First-principles data

Calculations on YTa(PO4)2(SO4) in Cc with r²SCAN yield a ρ of 3.52 g/cm^3.

With r²SCAN, we obtain for intermetallic TaVCoPt in Pmmm a modulus of the V atomic spin moment with SO coupling of 1.11 Bohr magnetons and a modulus of the Co atomic spin moment with SO coupling of 1.22 Bohr magnetons.

Calculations on La8GeSb5 in I-4 with r2SCAN+rVV10 yield an elastic modulus c16 of 1.2 GPa.

Calculations on intermetallic Sr2AuZn2 in C2/m with r²SCAN yield a density of states at the Fermi level of 0.58 per eV per atom.

Calculations on Y2Pd3PtGe4 (yttrium palladium platinum germanide) in P-4m2 with r²SCAN yield a minimum Pd–Ge interatomic distance of 2.41 Å, a minimum Pt–Ge interatomic distance of 2.52 Å and a minimum Y–Ge interatomic distance of 3.21 Å.

With r²SCAN, we obtain for CaY2Au6 in P6/mmm a first-neighbor distance r(Au–Au) of 2.70 Å, a minimum Ca–Au interatomic distance of 3.21 Å and a minimum Y–Au interatomic distance of 3.21 Å.

Calculations on intermetallic CsNa2Bi in P-3m1 with r2SCAN+rVV10 yield a mean Bader atomic volume of cesium of 43.9 Å3, a mean Bader atomic volume of sodium of 13.0 Å3 and a mean Bader atomic volume of bismuth of 80.2 Å3.

With r²SCAN, we obtain for intermetallic BaScGa in P4/nmm a solar absorptivity of the opaque material of 52 %, a T_vis of a 10 nm film of 29 %, a hyperbolic bandwidth of 0.00 eV and an average interband ε₂ between 800 and 2500 nm of 20.

Calculations on Ti6ON5 in C2/m with r²SCAN yield an unscreened Drude ħω_p of 4.88 eV, an unscreened plasma energy (minimum over polarisation directions) of 4.03 eV, a lowest plasmon energy of 12.44 eV, a plasmonic FOM (−Re ε/Im ε) at 633 nm of 2.0, a solar absorptivity of the opaque material of 24 % and a T_vis of a 10 nm film of 51 %.

With r2SCAN+rVV10, we obtain for La4SiPSe2 in P2/m a λ_dip (reflectance) of 600 nm and a dip reflectance of 25 %.

With r2SCAN+U, we obtain for FeTaO4 (iron tantalum oxide) in Pbcn a 3d orbital population per Fe atom (occupied states) of 5.6, a normalized first moment of the occupied Fe 3d projected density of states about the VBM of -5.80 eV, a 5d orbital population per Ta atom (occupied states) of 2.3, a normalized first moment of the occupied Ta 5d projected density of states about the VBM of -4.17 eV, a 2p orbital population per O atom (occupied states) of 5.0 and a normalized first moment of the occupied O 2p projected density of states about the VBM of -2.83 eV.

With r²SCAN, we obtain for Ba3Y2Cu2PtO10 in C2/m a mean Bader atomic volume of barium of 22.7 Å3, a mean Bader atomic volume of yttrium of 12.4 Å3, a mean Bader atomic volume of copper of 10.5 Å3, a mean Bader atomic volume of platinum of 11.9 Å3 and a mean Bader atomic volume of oxygen of 13.3 Å3.

Calculations on La4Sb2Te in I-42d with r2SCAN+rVV10 yield an intensity reflection coefficient at 450 nm of 32 %, an intensity reflection coefficient at 550 nm of 25 %, an intensity reflection coefficient at 633 nm of 27 % and an intensity reflection coefficient at 650 nm of 33 %.

Calculations on intermetallic Mn3Al in Fm-3m with r²SCAN yield a minimum Mn–Al interatomic distance of 2.67 Å and a first-neighbor distance r(Mn–Mn) of 2.67 Å.

With r2SCAN+rVV10, we obtain for C10H10AuN2O2S8 in P2_1/c a DOS at EF with SOC of 0.13 per eV per atom.

With r2SCAN+rVV10, we obtain for BaSeCl in Immm a first-neighbor distance r(Se–Se) of 2.41 Å and a minimum Ba–Cl interatomic distance of 3.12 Å.